cyclo[C(CHCH3)CHCHCHCH] on Ru/Si-terminated CsCl-type RuSi(110) by rev-vdW-DF2 → shortest C–Ru bond length between adsorbate and surface 2.30 Å, r_max(C–C), adsorbate-internal bonds 1.49 Å
amorphous oxide with a metal composition of In:Ga:Zn = 1:3:2, metal with a share of the trapped electrons at interstitial H (charge -1; with two electrons trapped on metals) by HSE06 on r2SCAN geometries (remark: such values missed their lab check; a learned potential made the glass; some sites include a lasting rearrangement of the glass; most sites are probably less stable than at charge +1) → site-averaged magnitude of the ⁶⁷Zn NMR quadrupolar coupling C_Q (4 such Zn sites) 24.2 MHz, lower end of the range of ⁶⁷Zn C_Q magnitudes across 4 sites occupied by zinc 17.9 MHz, 4-site maximum of the magnitude of C_Q = eQV_zz/h for Zn-67 where the atom in question is Zn 35.9 MHz, 1σ spread in the magnitude of C_Q(⁶⁷Zn) across 4 Zn sites 8.2 MHz, ⁷¹Ga nuclear quadrupole coupling constant C_Q (mean absolute value, 15 sites with Ga in that position) 22.1 MHz, minimum magnitude of C_Q(⁷¹Ga) over 15 such Ga sites 12.4 MHz
amorphous indium-gallium oxide (2:1 In:Ga), O atom (bonded to 3 In and 1 Ga; 3.85 Å from the defect) at interstitial H (charge -1; as H on metal; nearest metals In at 1.8 Å, In at 2.2 Å, In at 2.5 Å, In at 3.0 Å and In at 3.2 Å) by r²SCAN (remark: not checked against measurements; a learned potential made the glass; usually not the lowest form at this charge; includes a lasting rearrangement of the glass; without the cell's charged background, about 0.2 eV higher per unit of positive charge; with the core hole its sign may differ) → initial-state O 1s core-level shift (CLS) from the mean O binding energy in the defect-free film 0.79 eV, initial-state O 1s core-level shift (CLS) from the same atom's binding energy in the pristine structure 0.22 eV
bcc Mo(001) / bcc W(001) junction, listed from the bottom up, strained by up to 0.3%, close-packed rows parallel by r²SCAN (remark: this method missed its lab check; an idealized interface; it has moments that may be an artifact) → Wad (W on Mo) 7.59 J/m^2
bare Cu(111), reaction [C5H4N]* + HfCl4 → Cl* + [C5H4N]HfCl3* at a full inhibitor layer of pyridine (bound by pyridine → C5H4N* + ½ H2; 4.7 per nm²), less one molecule per cell,, 1.48 nm² cell by optB88-vdW//r2SCAN+rVV10 (remark: not checked against measurements) → reaction energy to the adsorbed products, relative to the separated reactants 0.06 eV
O at the Σ3 (111) symmetric tilt boundary about [1-10] in bcc Mo, interstitial, 1.45 solute atoms per nm² by r2SCAN + Landauer transport (remark: this method missed its lab check on pure metals' clean boundaries; may not be converged) → additional specific resistance due to the solute 0.043 fΩ m², specific resistance 0.826 fΩ m², electron reflection coefficient R (mean) 50.0 %, Landauer G/A 0.6051 ×10¹⁵ S/m²
romarchite (SnO), Cr_Sn defect by r2SCAN+rVV10 → Bader charge of the Cr atom in charge state 0 1.37 e
La-substituted wurtzite GaN (16.7% cation-site substitution), (0001) film at -1% biaxial strain, one quasi-random Ga40La8N48 cell by LDA (remark: not checked against measurements) → cell length a 3.252 Å, lattice constant c 5.322 Å
pristine W(110), reaction MoCl5 → MoCl4* + Cl* at a full inhibitor layer of tris(dimethylamino)(methyl)silane (bound by SiMe(NMe2)3 → SiC5H15N2* + C2H6N*; 1.3 per nm²), 1.48 nm² cell by r2SCAN+rVV10 (remark: not checked against measurements; the inhibitors move aside, over an unknown barrier) → transition-state energy referenced to the reactants at infinite separation -3.14 eV, Ea from the adsorbed state 0.31 eV, increase in TS energy caused by the inhibitor, relative to the uninhibited surface, each at its best site 3.62 eV, reaction energy to the adsorbed products, relative to the separated reactants -3.19 eV
Laves phase CsBi2 (Fd-3m, cubic), r2SCAN structure by PBEsol (remark: without dispersion, so weakly bound layers or chains may lie too far apart) → ballistic-limit conductance per cross-sectional area, current crossing the (001) plane 0.472 ×10¹⁵ S/m², ballistic-limit conductance per cross-sectional area, current crossing the (110) plane 0.479 ×10¹⁵ S/m², ballistic-limit conductance per cross-sectional area, current crossing the (111) plane 0.430 ×10¹⁵ S/m²
bare Ru(0001) surface, surface Ru atom (bonded to H and 9 Ru, and to C of the adsorbate; level with the adsorbate-free surface's top heavy atom; one of 4 alike) beside intact adsorbed RuCp2, coverage 0.99 per nm² by PBEsol ΔSCF on r2SCAN+rVV10 geometries (remark: its lab check passed, but had no case like this; partly dissociated, with a bond stretched by over 18%; at best metastable, as a reacted form is lower) → EB(Ru 3d5/2) (EF = 0, calibrated to one experimental line) 279.78 eV, ΔBE(Ru 3d5/2) vs. the substrate peak -0.22 eV
the aqueous cleavage of the Si-N bond of Si(NHSiH3)(OH)2-NHSiH3 (a cluster model of silicon nitride) by OH⁻, 3 further explicit waters, etchant at 1 mol/L, associative path by r2SCAN-D4/SMD//B3LYP-D4 (remark: this method missed its lab check) → ΔG(separated reactants → product complex) at 25 °C -41.4 kJ mol⁻¹
aqueous [Sn(C5H7O2)(H2O)2]⁺, distorted seesaw, singlet, ligand bound by 2 carbonyl O; ligand, in any protonation state: acetylacetonate by ωB97M-V/SMD//B3LYP-D4 with no outer waters → Wiberg bond order from Sn to the ligand's carbonyl O 0.46, Sn–OH₂ bond order (Wiberg) 0.23
post-reactive complex in the gas-phase reaction of Pt(CH2CHCH2)2 with HCl to give Pt(CH2CHCH2)Cl and CH3CHCH2, singlet by PW6B95-D3(BJ)//ωB97X-D3(BJ) (remark: not checked against measurements) → ΔH_298 with respect to the isolated reactants -110.5 kJ mol⁻¹
second transition state in the aqueous cleavage of the Si-N bond of Si(NH2)3-NHSi(OH)3 (a cluster model of silicon nitride) by water, 3 further explicit waters, in pure water, associative path; at this point: H transfer by B3LYP-D4/C-PCM → Si–N_LG distance (LG: leaving group) 1.927 Å, magnitude of the unstable-mode frequency 950 cm-1
α-CaF2, H_i defect, in its lowest form at each charge by DD-r2SCAN (remark: not checked against measurements) → transition level (+/-) above Ev 8.30 eV, shift per unit pressure of the (+1/-1) defect level measured from the valence band edge, ET − EV 5 meV/GPa, pressure coefficient of EC − ε(+1/-1) 65 meV/GPa
SiO2(101) (α-cristobalite, 4.9 single silanols/nm²), band of the torsion of OH bonded to Si (one mode per cell) at the reacting site after the step O-SiH3* + H2O → O-SiH2(OH)* + H2 (earlier: SiH3(NiPr2) binds at O-H and loses NiPr2 as HNiPr2), 1.6 nm² cell by rev-vdW-DF2 (remark: such values missed their lab check in r2SCAN+rVV10; the product may have lower forms; less sure, as it couples to atoms that were held) → ω_harm 604 cm-1
gas-phase reaction Hf(CH3O)(MeCp)2(CH3) + Si(NH2)4 → Hf(NHSi(NH2)3)(CH3O)(MeCp)(CH3) + MeCpH, second reactant: a molecular model of an amino group; surface modeled: silicon nitride; MeCpH: 1-methylcyclopentadiene by ωB97M-V//ωB97X-D3(BJ) (remark: not checked against measurements; another of the model's groups binds in the highest saddle, which may lie too low) → Δ‡H at 298 K (singlet PES, referenced to separated reactants) 88.0 kJ mol⁻¹
AlClI(ads) → AlI(ads) + Cl(ads) on RhAl(110) with mixed Al/Rh termination by harmonic transition-state theory on r2SCAN+rVV10//rev-vdW-DF2 (remark: the same calculation in rev-vdW-DF2 missed its lab check on barriers; a pose with a barely broken bond is lower; a lower path, on which other bonds change too, may exist) → log10(k1/s⁻¹), forward step, T = 200 °C 6.3, log10(k1/s⁻¹), forward step, T = 300 °C 7.3, log10(k1/s⁻¹), forward step, T = 400 °C 8.1
orthorhombic Pca2₁ ZrO2, (001) film at -1% biaxial strain by LDA (remark: not checked against measurements) → cell length a 5.161 Å, cell parameter b 4.966 Å, lattice constant c 5.067 Å
GaAs (F-43m), in uniaxial strain normal to (100), lateral lattice held by r²SCAN → bond distance r_Ga–As (bond with the largest elongation, ε_tensile = 0%) 2.455 Å, bond distance r_Ga–As (bond with the largest elongation, ε_tensile = 1.2%) 2.465 Å, bond distance r_Ga–As (bond with the largest elongation, ε_tensile = 3%) 2.480 Å, bond distance r_Ga–As (bond with the largest elongation, ε_tensile = 6%) 2.505 Å, bond distance r_Ga–As (bond with the largest elongation, ε_tensile = 9%) 2.531 Å, bond distance r_Ga–As (bond with the largest elongation, ε_tensile = 12%) 2.557 Å
bond scission in MoOCl* yielding MoCl* + O* on hexagonal MoSi2(10-11) terminated by Si atoms by RPBE//rev-vdW-DF2 → activation barrier relative to the adsorbed reactant 0.09 eV
low-density a-InGaZnO4 (ρ = 4.75 g/cm³), In atom (bonded to 5 O at 2.06 to 2.22 Å), defect-free, quenched sample 5 by LAK on r2SCAN geometries (remark: such values missed their lab check, which had only other elements; a learned potential made the glass) → ¹¹⁵In quadrupolar coupling constant C_Q -173 MHz
Ga (Cmcm, orthorhombic), (011) top surface, current along [100], single crystal with fully diffuse surfaces by r2SCAN + a Boltzmann size-effect model (remark: not checked against measurements; the lattice has imaginary phonons at 295 K in one or more functionals) → resistivity of a 5 nm wide square wire at 295 K 23.8 μΩ·cm, resistivity of a 10 nm wide square wire at 295 K 18.3 μΩ·cm, resistivity of a 20 nm wide square wire at 295 K 15.3 μΩ·cm
saturated AlN(10-10) with one Al–NH2 bond per topmost Al and one N–H bond per topmost N, band of the antisymmetric N-H stretch of weakly hydrogen-bonded NH2 bonded to Al (3 modes per cell) at the reacting site before the step N-H* + Hf(NEtMe)4 → N-Hf(NEtMe)3* + HNEtMe, 0.9 nm² cell by r2SCAN+rVV10 (remark: not checked against measurements) → IR intensity per cell with the field normal to the surface 1.0 km/mol
the reaction CH2* → CH* + H* on Ir(111) by optB88-vdW//rev-vdW-DF2 (remark: not checked against measurements) → reaction energy with each species adsorbed separately -0.67 eV
zincblende SiGe (F-43m, cubic), vanadium interstitial, an ordered alloy, net spin 3 μB at charge +2 and 4 μB at charge +1 by HSE06 → mass-weighted atomic displacement between the relaxed +2 and +1 charge states 0.51 amu^½ Å, ΔR_max between charge states +2 and +1 0.02 Å
Be-doped tetragonal (P42/nmc) ZrO2 with Be on 3.12% of cation sites and compensating vacancies on 1.56% of O sites, stress-free, one quasi-random Zr31BeO63 cell by r2SCAN+rVV10 (remark: the cell is held, and may deform if free) → effective frequency of the polar phonons 210 cm-1
amorphous In-Ga-Zn oxide (In:Ga:Zn = 5:1:6), O atom (neighbours Zn at 1.97 Å (which has 4 O), Zn at 1.97 Å (4 O), In at 2.09 Å (5 O), In at 2.15 Å (5 O)), defect-free, quenched sample 2, 1 eV broadening, energy scale calibrated to ZnO's measured peak by r2SCAN with half a core hole (remark: not checked against measurements; a learned potential made the glass) → oxygen K-edge photoabsorption cross section at peak 1 of 3 1.04 Mb, O K-edge absorption cross section at the 2nd of 3 peaks 1.27 Mb, O K-edge XAS peak height (absolute cross section, 3rd of 3 peaks) 0.45 Mb
gas-phase dissociative electron attachment e⁻ + As(tBu)Cl2 → As(tBu)Cl + Cl⁻ by PBE0-D3(BJ)//ωB97X-D3(BJ) (remark: not checked against measurements) → 0 K thermochemical threshold energy -0.17 eV
*CH2CHCHC → *CHCHCHC + *H on t-WSi2(112) (tetragonal phase, Si-terminated) by r2SCAN+rVV10//rev-vdW-DF2 (remark: not checked against measurements; the surface itself rearranges) → reaction energy with each species adsorbed separately 0.19 eV
Br-doped Rh(110) (one substitutional dopant, site 4.0 Å below the surface) by RPBE on rescaled rev-vdW-DF2 geometries (remark: the same calculation in rev-vdW-DF2 missed its lab check on pure metals) → formation energy of substitutional Br on the Rh site relative to HBr(g) − 1/2 H2(g) and Rh(s) 3.49 eV, segregation energy ΔE_seg referenced to a like site 5.2 Å beneath the surface (negative values favour this site) -0.05 eV